Simulation summary

At the MACE-MPA-0 (machine-learned potential) level, Al substituting for Ni (8-fold site) in Ni5Si3 in P63/mcm (1 in 20) shows an energy of substitution of 1.45 eV.

At the DFT-PBEsol level, an As dopant on a S site in monoclinic Ag2HgGeSTe3 in Cm, No. 8 (1/4 substitution) shows an energy of substitution of 0.97 eV.

At the rSCAN level, Bi substituting for Sn in SnWO5 in C2 (1 in 4) (remark: doubtful: it includes the strain energy of another functional's geometry) shows an energy of substitution of 3.04 eV.

At the hybrid DFT (HSE06) level, a Zn dopant on a Ga site (site 1 of 2) in orthorhombic Ga3AlN2P2 in Amm2, No. 38 (1/18 substitution) shows an energy of substitution of 1.05 eV.

At the hybrid DFT (HSE06) level, a Hg dopant on an Al site (6-fold site) in trigonal Pt2Al3 in P-3m1, No. 164 (1/18 substitution) shows an energy of substitution of 2.42 eV.

According to r2SCAN+rVV10, a Fe dopant on a Sb site in tetradymite-type Sb2SeTe2 (1/14 substitution) has an energy of substitution of 0.46 eV.

At the hybrid DFT (HSE06) level, a Sn dopant on a Ga site in tetragonal Zr2GaSb3 in P-4m2, No. 115 (1/4 substitution) shows an energy of substitution of 0.44 eV.

At the DFT (LDA) level, a Bi dopant on an As site in tetragonal Ga3PAsSb in P-4m2, No. 115 (1/4 substitution) (remark: doubtful: it includes the strain energy of another functional's geometry) shows an energy of substitution of 0.94 eV.

According to hybrid DFT (HSE06), a S dopant on a P site (next to 3 Ta and 3 W) in hexagonal TaW2MoP4 in P-6m2, No. 187 (1/16 substitution) has an energy of substitution of 0.69 eV.

According to hybrid DFT (HSE06), a Pd dopant on a Zn site in chalcopyrite ZnSnP2 (1/8 substitution) (remark: doubtful: it includes the strain energy of another functional's geometry) has an energy of substitution of 1.27 eV.

According to DFT (r2SCAN), a Cd dopant on a Cr site in cubic CrRh3 in Pm-3m, No. 221 (1/8 substitution) (remark: doubtful: it includes the strain energy of another functional's geometry) has an energy of substitution of 0.87 eV.

At the MACE-MPA-0 (machine-learned potential) level, Sr substituting for Sc in delafossite ScCuO2 in R-3m (1 in 7) shows an energy of substitution of 3.04 eV.

According to hybrid DFT (HSE06), a Pb dopant on an Al site (site 1 of 3) in trigonal AgAl5 in P-3m1, No. 164 (1/20 substitution) has an energy of substitution of 1.53 eV.

At the DFT-PBEsol level, a Se dopant on an O site (site 2 of 2) in monoclinic NaZnSO4F in C2/c, No. 15 (1/16 substitution) shows an energy of substitution of 3.47 eV.

At the TPSS level, an As dopant on a Se site in tetragonal Be4SeTe3 in P-4m2, No. 115 (1/8 substitution) (remark: doubtful: it includes the strain energy of another functional's geometry) shows an energy of substitution of 2.01 eV.

At the DFT (r2SCAN) level, a Zn dopant on a vanadium site in tetragonal YVO4 in I41/amd, No. 141 (1/8 substitution) shows an energy of substitution of 10.95 eV.

According to hybrid DFT (HSE06), a W dopant on a Bi site in tetragonal MgBi2O6 in P42/mnm, No. 136 (1/8 substitution) has an energy of substitution of -5.42 eV.

At the DFT (r2SCAN) level, a Sc dopant on an Y site in hexagonal Y3MnAl3Si2 in P-62m, No. 189 (1/9 substitution) (remark: not the ground state; doubtful: it includes the strain energy of another functional's geometry) shows an energy of substitution of 0.20 eV.

According to r2SCAN+D3(BJ), an In dopant on a Cd site in rhombohedral CdZn3Se3Te in R3m, No. 160 (1/4 substitution) has an energy of substitution of 1.24 eV.

According to DFT (r2SCAN), a N dopant on a C site in hexagonal V4C2PS in P-6m2, No. 187 (1/8 substitution) has an energy of substitution of -0.78 eV.

According to hybrid DFT (HSE06), P substituting for Se (site 1 of 6) in CdZn5Se6 in Cm (1 in 18) (remark: doubtful: it includes the strain energy of another functional's geometry) has an energy of substitution of 2.61 eV.

At the TPSS level, an In dopant on a Ca site in hexagonal CaRuO3 in P6322, No. 182 (1/6 substitution) (remark: doubtful: it includes the strain energy of another functional's geometry) shows an energy of substitution of 3.76 eV.

According to hybrid DFT (HSE06), a Sn dopant on a Mg site (12-fold site) in anticotunnite Mg2Si (1/16 substitution) (remark: doubtful: it includes the strain energy of another functional's geometry) has an energy of substitution of 0.94 eV.

At the SG4 level, Au substituting for Ge in Sr2GeAsSb in P-1 (1 in 6) (remark: doubtful: it includes the strain energy of another functional's geometry) shows an energy of substitution of -0.54 eV.